Calculated properties

* 1L-Ga2Se3 (α-In2Se3 type), -4% in-plane biaxial strain, relaxed starting from a polar phase, metal coordination number 4 in the lower sublayer and 6 in the upper: HSE06 on r2SCAN+rVV10 geometries (remark: not checked against measurements) out-of-plane 2D polarization (positive upward) -12.61 pC/m, change in electrostatic potential from the vacuum below to the vacuum above -1.424 V
* 1L-In2S3 (α-In2Se3 type), relaxed from a polar start, fourfold metal below and sixfold above: HSE06 on r2SCAN+rVV10 geometries (remark: not checked against measurements; another form is lower than the polar one) out-of-plane 2D polarization (positive upward) -14.98 pC/m, change in electrostatic potential from the vacuum below to the vacuum above -1.691 V